Calculated properties

Compound	Symmetry	Functional	Total energy with respect to the Pmma-ordered phase [meV atom⁻¹]
monoclinic SiGe	C2/c, no. 15	GFN1-xTB (tight binding)	-1.892
orthorhombic TaSbO5	Amm2, no. 38	MACE-MPA-0 (machine-learned potential)	10.86